First-principles data

Task: estimate the HSE06 result for Pb substituting for Ge (site 2 of 3) in Y2CuNi3Ge4 in P-4m2 (1 in 12).
Answer: density of states N(E) averaged over approximately EF ± 0.4 eV 0.325 states/eV per atom

Task: estimate the OFR2 result for Ir3Pt3V2 in P-6m2, No. 187.
Answer: density of states N(E) averaged over approximately EF ± 0.4 eV 0.867 states/eV per atom

Q: What does r2SCAN give for Ni8PtSi3 in P1 (far pair)?
A: The density of states N(E) averaged over approximately EF ± 0.4 eV is 0.676 states/eV per atom.

Q: What does HSE06+D3(BJ) give for Ga substituting for Sb (site 2 of 3) in hexagonal Sb2Te in P-3m1 (1 in 24)?
A: The density of states N(E) averaged over approximately EF ± 0.4 eV is 0.165 states/eV per atom.

Q: What does PBEsol give for Al4As4GaInP2 in C2/m, No. 12?
A: The density of states N(E) averaged over approximately EF ± 0.4 eV is 0.380 states/eV per atom and the energy relative to the composition-weighted average of GaAl2PAs2 and InAl2PAs2 in their Immm forms is -0.620 meV/atom.

Q: What does r2SCAN give for the neutral point defect V_Si (site 2 of 4) in C5Si4W in R3m, No. 160 (40-site supercell)?
A: The density of states N(E) averaged over approximately EF ± 0.4 eV is 0.220 states/eV per atom.

Task: estimate the LDA result for CeRh2Si2 in I4/mmm, No. 139.
Answer: density of states N(E) averaged over approximately EF ± 0.4 eV 1.872 states/eV per atom, degree of spin polarisation around EF 13.94 % and max. atomic spin moment ms 0.181 μB
Experiment gives it an ordered moment of 1.5 μB (for Ce, elastic neutron scattering).

Q: What does r2SCAN+rVV10 give for the neutral point defect Sc_Pd in AgNi2PdSc4 in R-3m, No. 166 (32-site supercell)?
A: The density of states N(E) averaged over approximately EF ± 0.4 eV is 0.737 states/eV per atom.

Q: What does r2SCAN+D3(BJ)-ATM give for a neutral H interstitial in Sr2Zn3Al4Si in P-4m2 (30-atom cell)?
A: The density of states N(E) averaged over approximately EF ± 0.4 eV is 0.280 states/eV per atom.

Task: estimate the mBEEF result for the point defect Cd_Ca (12-fold site) in B2Ca3Pd9Sn in P-3m1, No. 164 (sublattice concentration 1/6).
Answer: density of states N(E) averaged over approximately EF ± 0.4 eV 0.324 states/eV per atom

Q: What does r2SCAN+SOC give for Fe2MnNi2 in P4/mmm, No. 123?
A: The density of states N(E) averaged over approximately EF ± 0.4 eV is 0.627 states/eV per atom, the max. atomic spin moment ms is 3.665 μB and the magnitude of the largest atomic orbital magnetic moment is 0.050 μB.

Q: What does r2SCAN-L give for the point defect Ba_La (next to 10 Ge and 2 Pt) in Ge3La2Pt in Pmm2, No. 25 (sublattice concentration 1/8)?
A: The density of states N(E) averaged over approximately EF ± 0.4 eV is 0.445 states/eV per atom.